DFT results

formula & symmetry & system & method & remark & result \\
\hline
alpha-SnO & - & Au at an interstitial site (Au$_{\mathrm{i}}$), chemical potentials referenced to the elemental phases & DFT-HSE06 & an unsure finite-size correction; a lower state may be missing; not checked against measurements & formation energy with Fermi level in mid gap 2.14 eV; most stable charge with Fermi level in mid gap 1 e; formation energy with Fermi level at valence band top (charge +1) 1.97 eV \\
zinc oxide (ZnO) & - & H at an interstitial site (H$_{\mathrm{i}}$), chemical potentials referenced to the elemental phases & DFT-HSE06 & not checked against measurements & formation energy with Fermi level in mid gap -0.36 eV; most stable charge with Fermi level in mid gap 1 e; formation energy with Fermi level at valence band top (charge +1) -1.63 eV \\
monoclinic HfO$_2$ & P2$_1$/c & Mg at an interstitial site (Mg$_{\mathrm{i}}$), chemical potentials referenced to the elemental phases & rev-vdW-DF2 with HSE06 band edges & a lower state may be missing; not checked against measurements & formation energy with Fermi level in mid gap -0.05 eV; most stable charge with Fermi level in mid gap 2 e \\
wurtzite CdSe & P63mc & Ge on Se's site, in the growth that favours it most, with chemical potentials relative to the elements of 0 eV for Ge and -1.45 eV for Se & r2SCAN+rVV10 with HSE06 band edges & not checked against measurements & formation energy with Fermi level in mid gap 2.35 eV \\
hexagonal BN & - & Ta at an interstitial site (Ta$_{\mathrm{i}}$), chemical potentials referenced to the elemental phases & r2SCAN+rVV10 with HSE06 band edges & a lower state may be missing; not checked against measurements & formation energy with Fermi level in mid gap 5.66 eV; most stable charge with Fermi level in mid gap 1 e \\
FeSi-type RuSi & P2$_1$3 & substitutional I on the Si site (ISi), chemical potentials referenced to the elemental phases & rev-vdW-DF2 with HSE06 band edges & an unsure finite-size correction; not checked against measurements & formation energy with Fermi level in mid gap 5.72 eV; most stable charge with Fermi level in mid gap 2 e \\
ScAl7N8 & Cm & La on Al's site, an ordered alloy, on the 2a site with 4 N neighbours at a mean 1.91 Å, with the pure elements as reservoirs & rev-vdW-DF2 with HSE06 band edges & not converged with the cell's size; not checked against measurements & formation energy with Fermi level in mid gap 2.61 eV; most stable charge with Fermi level in mid gap 0.00 e \\
bixbyite In$_2$O$_3$ & - & substitutional Ca on the In site (CaIn), Wyckoff 24d, CN = 6 (O), d$_{avg}$ = 2.19 Å, μ$_i$ = μ$_i$(elemental phase) & r2SCAN with HSE06 band edges & not checked against measurements & formation energy with Fermi level in mid gap -0.85 eV; most stable charge with Fermi level in mid gap -1 e \\